{"formula": "SrCu2Ga", "sg": "P63/mmc, No. 194", "xc": "r2SCAN", "plasma energy ħω_p [eV]": 5.69, "root-mean-square Fermi velocity [×10⁵ m/s]": 8.03, "product of resistivity and mean free path [×10⁻¹⁶ Ω m²]": 13.4, "minimum unscreened plasma frequency [eV]": 2.38, "ω_p,max [eV]": 6.76, "product of bulk resistivity and mean free path (ρ_0λ) along the optimal axis [×10⁻¹⁶ Ω m²]": 9.85}